DFT results

| Crystal | System | Functional | Result |
|---|---|---|---|
| gaseous SiMe3(NHtBu) | name: (tert-butylamino)trimethylsilane | ωB97X-D3(BJ) | Hirshfeld charge on the Si atom 0.40 e; Hirshfeld charge on each methyl ligand -0.11 e; Hirshfeld charge on the tert-butylamido ligand -0.09 e |
| gaseous SiF2I⁻ | singlet, anion of: difluoroiodosilyl radical | ωB97X-D3(BJ) | Hirshfeld charge on the Si atom 0.01 e; Hirshfeld charge on each F atom -0.28 e; Hirshfeld charge on the I atom -0.45 e |
| gaseous SiF2(OtBu)⁺ | singlet, cation of: (tert-butoxo)difluorosilicon | ωB97X-D3(BJ) | Hirshfeld charge on the Si atom 0.96 e; Hirshfeld charge on each F atom -0.09 e; Hirshfeld charge on the tert-butoxo ligand 0.22 e |
| gaseous SiF2(OH)2⁺ | doublet, cation of: difluorodihydroxysilane | ωB97X-D3(BJ) | Hirshfeld charge on the Si atom 0.80 e; Hirshfeld charge on each F atom -0.11 e; Hirshfeld charge on each hydroxo ligand 0.21 e; Hirshfeld spin population on the Si atom 0.01; Hirshfeld spin population on each F atom 0.00; Hirshfeld spin population on each hydroxo ligand 0.49 |
| gaseous SiCl(OEt)⁻ | doublet, anion of: chloro(ethoxo)silicon | ωB97X-D3(BJ) | Hirshfeld charge on the Si atom -0.26 e; Hirshfeld charge on the Cl atom -0.38 e; Hirshfeld charge on the ethoxo ligand -0.36 e; Hirshfeld spin population on the Si atom 0.82; Hirshfeld spin population on the Cl atom 0.07; Hirshfeld spin population on the ethoxo ligand 0.11 |
| gaseous SiFBr⁻ | doublet, anion of: bromofluorosilylene | ωB97X-D3(BJ) | Hirshfeld charge on the Si atom -0.29 e; Hirshfeld charge on the F atom -0.30 e; Hirshfeld charge on the Br atom -0.41 e; Hirshfeld spin population on the Si atom 0.86; Hirshfeld spin population on the F atom 0.06; Hirshfeld spin population on the Br atom 0.08 |
| gaseous SiCpH2⁻ | singlet, rearranged, anion of: (cyclopentadienyl)dihydridosilicon | ωB97X-D3(BJ) | Hirshfeld charge on the Si atom -0.20 e |
| gaseous SiHEt3⁺ | doublet, cation of: triethylsilane | ωB97X-D3(BJ) | Hirshfeld charge on the Si atom 0.48 e; Hirshfeld charge on the lone H on the central Si -0.04 e; least positive Hirshfeld charge on one ethyl ligand 0.08 e; most positive Hirshfeld charge on one ethyl ligand 0.40 e; Hirshfeld spin population on the Si atom 0.19; Hirshfeld spin population on the lone H on the central Si 0.02 |
| gaseous SiCl2(OtBu)⁻ | singlet, anion of: (tert-butoxo)dichlorosilicon | ωB97X-D3(BJ) | Hirshfeld charge on the Si atom 0.02 e; Hirshfeld charge on each Cl atom -0.32 e; Hirshfeld charge on the tert-butoxo ligand -0.35 e |
| gaseous SiMe3(OMe)⁺ | doublet, cation of: methoxytrimethylsilane | ωB97X-D3(BJ) | Hirshfeld charge on the Si atom 0.55 e; least positive Hirshfeld charge on one methyl ligand 0.07 e; most positive Hirshfeld charge on one methyl ligand 0.30 e; Hirshfeld charge on the methoxo ligand 0.03 e; Hirshfeld spin population on the Si atom 0.13; lowest Hirshfeld spin population on one methyl ligand 0.05 |
| gaseous SiH2(nBu) | name: butyldihydridosilicon | ωB97X-D3(BJ) | Hirshfeld charge on the Si atom 0.21 e; Hirshfeld charge on each lone H on the central Si -0.08 e; Hirshfeld charge on the butyl ligand -0.05 e; Hirshfeld spin population on the Si atom 0.80; Hirshfeld spin population on each lone H on the central Si 0.05; Hirshfeld spin population on the butyl ligand 0.11 |
| gaseous SiFCl⁺ | doublet, cation of: chlorofluorosilylene | ωB97X-D3(BJ) | Hirshfeld charge on the Si atom 0.89 e; Hirshfeld charge on the F atom -0.07 e; Hirshfeld charge on the Cl atom 0.19 e; Hirshfeld spin population on the Si atom 0.73; Hirshfeld spin population on the F atom 0.09; Hirshfeld spin population on the Cl atom 0.18 |
| gaseous Si(OEt)3 | name: triethoxosilicon | ωB97X-D3(BJ) | Hirshfeld charge on the Si atom 0.39 e; Hirshfeld charge on each ethoxo ligand -0.13 e; Hirshfeld spin population on the Si atom 0.70; Hirshfeld spin population on each ethoxo ligand 0.1 |
| gaseous Si(CH2Ph)Cl3 | name: (benzyl)trichlorosilane | ωB97X-D3(BJ) | Hirshfeld charge on the Si atom 0.36 e; Hirshfeld charge on the benzyl ligand -0.03 e; Hirshfeld charge on each Cl atom -0.11 e |
| gaseous SiMe3(CH2Ph) | name: (benzyl)trimethylsilane | ωB97X-D3(BJ) | Hirshfeld charge on the Si atom 0.39 e; Hirshfeld charge on each methyl ligand -0.10 e; Hirshfeld charge on the benzyl ligand -0.10 e |
| gaseous SiCl(SH)⁺ | doublet, cation of: chloro(sulfanyl)silicon | ωB97X-D3(BJ) | Hirshfeld charge on the Si atom 0.61 e; Hirshfeld charge on the Cl atom 0.12 e; Hirshfeld charge on the sulfanyl ligand 0.27 e; Hirshfeld spin population on the Si atom 0.67; Hirshfeld spin population on the Cl atom 0.14; Hirshfeld spin population on the sulfanyl ligand 0.20 |